Within optPBE-vdW, a neutral vacancy on the iron sublattice in orthorhombic FeNiSnO4 (space group Imma) (28-atom cell, from the pure elements) (remark: doubtful: it includes the strain energy of another functional's geometry) is found to have a formation energy of 0.51 eV.
Within vdW-DF2, a (11-20) surface slab of platinum monoboride (about 9 Å thick, with Pd for the outermost Pt) (remark: doubtful) is found to have a density of states within about 0.2 eV of the Fermi level of 0.294 states/eV per atom.
The (11-20) surface of hexagonal Sr2CoCuP2 (space group P-6m2) (3.9 Å film) was studied in MACE-MPA-0 (machine-learned potential), where its surface energy equals 0.91 J/m2.
The (100) surface of YPtAg2 (space group I4/mmm) (6.0 Å film) was studied in r²SCAN+SOC, where its work function equals 4.03 eV.
Cu5In (space group P-62m) was studied in r2SCAN, where its density of states within about 0.4 eV of the Fermi level equals 0.270 states/eV per atom.
Within HSE12, gadolinium substituting for niobium in trigonal niobium monosulfide (space group P3m1) (1 in 18) is found to have a density of states within about 0.4 eV of the Fermi level of 0.454 states/eV per atom, a spin polarisation near the Fermi level of -0.72 %, a net spin moment of the cell of 6.997 μB and a largest spin moment on one atom of 7.046 μB.
orthorhombic BaCaCdPAs (space group Cmc2_1) was studied in vdW-DF, where its calculated band gap equals 1.02 eV.
A neutral vacancy on the oxygen sublattice (site 2 of 3) in monoclinic nickel diselenite (space group C2/c) (32-atom cell, from the pure elements) was studied in r²SCAN+rVV10, where its formation energy equals 2.93 eV.
Within HISS, the (010) surface of monoclinic YHOS (space group P2_1/m) (7.7 Å film) is found to have an electron affinity of 1.52 eV.
Within HISS, triclinic La4Co3NiO10 (space group P-1) is found to have a calculated band gap of 3.23 eV.
Within AM05, chalcopyrite CuInS2 (space group I-42d) is found to have a calculated widest gap near the Fermi level of 0.237 eV and a calculated gap between filled and empty levels of 0.237 eV. In experiments on CuInS2 (I-42d), the band gap is 1.55 eV (bulk).
The (001) surface of B-type yttrium oxide (22.5 Å film) was studied in HSE06, where its mean distance to the nearest neighbour equals 2.202 Å, its distance between the film's outermost nuclei equals 21.40 Å and its shortest distance between two atoms equals 2.017 Å.
Within HSE12s, P substituting for Se (6-fold site) in Ba3MgY3Se8 (space group R-3m) (1 in 16) is found to have a density of states within about 0.4 eV of the Fermi level of 0.154 states/eV per atom.
tetragonal Ir2ZnAl (space group P4/mmm) was studied in r²SCAN+SOC, where its density of states within about 0.4 eV of the Fermi level equals 0.298 states/eV per atom.
tetragonal CaZrNbVO8 (space group I-4m2) was studied in mBJ, where its mean electron effective mass equals 1.07 m_e.
monoclinic tin(II) monofluorophosphate (space group P2_1/c) was studied in TASK, where its calculated band gap equals 5.12 eV.
Within PBEsol, the (110) surface of cubic TiW2Mn (space group F-43m) (8.6 Å film) is found to have a work function of 4.78 eV.
The (010) surface of orthorhombic Co4Pt3Ni (space group Immm) (7.5 Å film) was studied in HSE06, where its calculated band gap equals 0.00 eV.
The (100) surface of orthorhombic AgSbS (space group Pnma) (6.2 Å film) was studied in PBEsol, where its ionization energy equals 4.79 eV.
Within SCAN+rVV10, a 2D sheet of monoclinic TeSe2 (space group C2) (2 layers) is found to have an ionization energy of 5.35 eV.
Strontium substituting for radium in cubic RaHfO3 (space group Pm-3m) (1 in 8) was studied in r²SCAN+rVV10 (remark: doubtful: it includes the strain energy of another functional's geometry), where its substitution energy equals -0.14 eV.
Bismuth substituting for tellurium in tetragonal Al2GeTe (space group I-42d) (1 in 10) was studied in r2SCAN, where its lattice constant a equals 5.988 Å, its lattice constant c equals 11.98 Å, its mean distance from the doped site to its 4 nearest neighbours equals 2.733 Å and its change in volume per atom equals 0.337 %.
tetragonal Y3Lu3Ru4Ni2 (space group I4/mmm) was studied in PBEsol, where its formation energy equals -0.37 eV/atom.
Titanium substituting for niobium in orthorhombic Cs2AgNbSe4 (space group Fddd) (1 in 4) was studied in r2SCAN, where its lattice constant a equals 6.146 Å, its lattice constant b equals 14.63 Å, its lattice constant c equals 25.70 Å, its mean distance from the doped site to its 4 nearest neighbours equals 2.396 Å and its change in volume per atom equals -0.173 %.
A 2D sheet of monoclinic OsTlOCl4 (space group C2/m) (2 layers) was studied in LDA, where its work function equals 6.49 eV.
Within MS-B86bl, the (11-20) surface of trigonal NaLiZnTe2 (space group P3m1) (11.0 Å film) is found to have a calculated smallest direct gap of 1.951 eV.
The (110) surface of Ga8Sn (space group I4/mmm) (12.3 Å film) was studied in PBEsol, where its surface energy equals 0.66 J/m2.
Within PET-OMat-S (machine-learned potential), orthorhombic Hf3Nb3B4 (space group Amm2) is found to have a bulk modulus of 194 GPa.
tetragonal Mg2Sc2Pd3Pt9 (space group I4/mmm) was studied in MS1 (remark: doubtful: it includes the strain energy of another functional's geometry), where its energy of mixing from MgScPd6 and MgScPt6 in the P4/mmm structure equals -1.143 meV/atom.
Within HSEsol, the (010) surface of orthorhombic silver indium selenide (8.5 Å film) is found to have an ionization energy of 6.21 eV.
The (001) surface of YbAu3 (space group Pmmn) (5.2 Å film) was studied in HSE06, where its calculated band gap equals 0.00 eV.
The neutral fluorine self-interstitial in monoclinic VB2F8 (space group C2/m) (33-atom cell) was studied in r²SCAN+rVV10, where its net spin moment of the cell equals 8 μB and its largest spin moment on one atom equals 2.449 μB.